[PBEsol, harmonic] hexagonal ScInSe2 in #194: lowest non-acoustic phonon frequency at Γ using the PBEsol functional (negative values denote imaginary modes) = 42 cm^-1, GGA-PBEsol frequency of the top Gamma-point phonon excluding the LO shift = 291 cm^-1, lowest cell-doubling zone-boundary phonon frequency from PBEsol (imaginary frequencies given as negative) = 24 cm^-1, most negative phonon frequency (PBEsol, 0 if no imaginary modes) = 0 cm^-1, highest phonon frequency calculated with PBEsol = 291 cm^-1, centroid of the PBEsol phonon density of states = 124 cm^-1